DFT results

Measurements on unstrained MnO2 (phase not stated) find a density of 5 g/cm³ (298 K). According to DFT (PBE), MnO2 (manganese(IV) oxide) (space group P4_2nm, No. 102) (+1% biaxial strain parallel to (001)) has a lattice constant a of 4.483 Å, a lattice constant c of 2.849 Å, a density of 5.043 g/cm³, a mean distance to the nearest neighbour of 1.872 Å, a shortest distance from Mn to its first shell of neighbours of 1.872 Å and a longest distance from Mn to its first shell of neighbours of 1.935 Å.
At the DFT (PBEsol) level, Ga3PAs2 (space group P63mc) shows a lattice constant a of 3.935 Å, a lattice constant c of 19.48 Å, a density of 4.959 g/cm³ and a mean distance to the nearest neighbour of 2.401 Å.